## trigonal Pd6SiSb2 in P31m, lead replacing antimony (Pb_Sb), 1 out of 12
r2SCAN meta-GGA results
density of states within about 0.4 eV of the Fermi level: 0.313 states/eV per atom

## tetragonal InRu2Hf in P4/mmm
DFT (PBEsol) results
density of states within about 0.4 eV of the Fermi level: 0.689 states/eV per atom

## trigonal Bi3Sn3Cu5Au in P3m1, iron replacing copper (Fe_Cu) (site 1 of 5), 1 out of 15
DFT (PBEsol) results
density of states within about 0.4 eV of the Fermi level: 0.447 states/eV per atom
spin polarisation near the Fermi level: -10.67 %
net spin moment of the cell: 2.271 μB
largest spin moment on one atom: 2.020 μB

## rutile-type ruthenium dioxide
r²SCAN-L results
density of states within about 0.4 eV of the Fermi level: 0.662 states/eV per atom

## tetragonal Ta3Si2 in P4/mbm, neutral vacant silicon site (Va_Si), 30-atom host supercell
AM05 results
density of states within about 0.4 eV of the Fermi level: 0.464 states/eV per atom

## tetragonal HfCo2Si2 in I4/mmm, iridium replacing hafnium (Ir_Hf), dopant: Ir, 20%
HISS results
density of states within about 0.4 eV of the Fermi level: 0.274 states/eV per atom

## Mg3Cu8Zn in Cm, Ag substituting for Cu (site 3 of 4), 1 in 24
r2SCAN meta-GGA results
density of states within about 0.4 eV of the Fermi level: 0.359 states/eV per atom

## trigonal NiIr2Sc3 in P-3m1
r2SCAN meta-GGA results
density of states within about 0.4 eV of the Fermi level: 0.469 states/eV per atom

## Sc8GeAs5 in I-4
HSE06 hybrid DFT results
density of states within about 0.4 eV of the Fermi level: 0.769 states/eV per atom

## orthorhombic Ni3AgY2Ge4 in C222, aluminum replacing germanium (Al_Ge) (site 2 of 3), 1 out of 12
DFT (PBEsol) results
density of states within about 0.4 eV of the Fermi level: 0.481 states/eV per atom

## orthorhombic Ti5NbSi6 in Immm, neutral niobium antisite on the titanium site (Nb_Ti) (site 1 of 3), 24-atom host supercell
r2SCAN meta-GGA results
density of states within about 0.4 eV of the Fermi level: 0.535 states/eV per atom

## rhombohedral Pt3SrBa3 in R-3, neutral vacant strontium site (Va_Sr), 28-atom host supercell
r2SCAN meta-GGA results
density of states within about 0.4 eV of the Fermi level: 0.495 states/eV per atom

## trigonal BiInAuNi3 in P3m1, neutral vacant nickel site (Va_Ni) (next to 3 Au, 3 Bi, 2 In and 6 Ni), 36-atom host supercell
HISS results
density of states within about 0.4 eV of the Fermi level: 0.319 states/eV per atom

## rhombohedral perovskite CuLaO3
PBEsol+U results
density of states within about 0.4 eV of the Fermi level: 0.257 states/eV per atom

## trigonal SnHfS2Te2 in P-3m1
optB88-vdW results
remark: doubtful
density of states within about 0.4 eV of the Fermi level: 0.216 states/eV per atom

## rhombohedral Mo3WZr2 in R-3m, titanium replacing tungsten (Ti_W), 1 out of 4
mBEEF results
density of states within about 0.4 eV of the Fermi level: 0.663 states/eV per atom

## rhombohedral V7Ba8O22 in R-3m, titanium replacing vanadium (Ti_V) (site 4 of 4), 1 out of 7
r²SCAN+D3(BJ)-ATM results
remark: doubtful: the average over energy may be far from the value at the Fermi level itself, and can even change the other way
density of states within about 0.4 eV of the Fermi level: 0.145 states/eV per atom

## hexagonal AgPdLa2Ge2 in P-6m2
r²SCAN+SOC results
density of states within about 0.4 eV of the Fermi level: 0.573 states/eV per atom

## trigonal SnSiGe2 in P3m1, neutral germanium antisite on the silicon site (Ge_Si) (next to 1 Ge and 3 Sn), 32-atom host supercell
r²SCAN+rVV10 results
density of states within about 0.4 eV of the Fermi level: 0.083 states/eV per atom

## orthorhombic tungsten diphosphide, gold replacing tungsten (Au_W), dopant: Au, 8.33%
DFT (PBEsol) results
remark: doubtful: the average over energy may be far from the value at the Fermi level itself, and can even change the other way
density of states within about 0.4 eV of the Fermi level: 0.232 states/eV per atom

## rhombohedral Hf8C4N in R-3m
HSE06 hybrid DFT results
density of states within about 0.4 eV of the Fermi level: 0.268 states/eV per atom

## tetragonal Rh2SrB2N in I4/mmm
DFT-LDA results
density of states within about 0.4 eV of the Fermi level: 0.302 states/eV per atom

## trigonal AlGaAs2 in P-3m1, silicon replacing gallium (Si_Ga), 1 out of 9
r2SCAN meta-GGA results
density of states within about 0.4 eV of the Fermi level: 0.309 states/eV per atom

## Sr2PtNiO6 in R-3, Na substituting for Sr, 1 in 6
DFT (PBEsol) results
density of states within about 0.4 eV of the Fermi level: 0.704 states/eV per atom